Simulation summary

compound	system	theory	remark	result
dried non-crystalline SiO2 featuring exposed, strained Si sites and free OH groups at an areal density of 1.4 nm⁻²	reaction O-H* + GeCl4 → O-GeCl3* + HCl, in-plane cell area 1.45 nm², pressure of the gas 10 Pa	transition-state theory on r2SCAN+rVV10	not checked against measurements; one patch of a glass that a learned potential made; the slab has a lower form	Arrhenius activation energy of desorption of the gaseous product (250 °C) 0.19 eV; log10 of the prefactor of desorption of the gaseous product in s⁻¹ (250 °C) 14.4; log10 of the rate constant of desorption of the gaseous product in s⁻¹ (250 °C) 12.6
OH-terminated amorphous Al2O3 (7.2 OH nm⁻²)	reaction O-H* + Si(nPr)Cl3 → O-Si(nPr)Cl2* + HCl (Si(nPr)Cl3 = trichloro(propyl)silane), in-plane cell area 1.11 nm², pressure of the gas 10 Pa	transition-state theory on r2SCAN+rVV10	not checked against measurements; one patch of a glass that a learned potential made; other bonds change too; the slab has a lower form	Arrhenius activation energy of desorption of the gaseous product (250 °C) 0.42 eV; log10 of the prefactor of desorption of the gaseous product in s⁻¹ (250 °C) 15.2; log10 of the rate constant of desorption of the gaseous product in s⁻¹ (250 °C) 11.2
OH-terminated amorphous HfO2 (6.7 OH nm⁻²)	reaction OH* + nPrCOOH → C4H7O2* + H2O (nPrCOOH = butanoic acid), in-plane cell area 1.19 nm², pressure of the gas 10 Pa	transition-state theory on rev-vdW-DF2//r2SCAN+rVV10	not checked against measurements; an upper limit; one patch of a glass that a learned potential made; other bonds change too; with estimated vibrations	Arrhenius activation energy of desorption of the gaseous product (250 °C) 0.95 eV; log10 of the rate constant of desorption of the gaseous product in s⁻¹ (250 °C) 7.2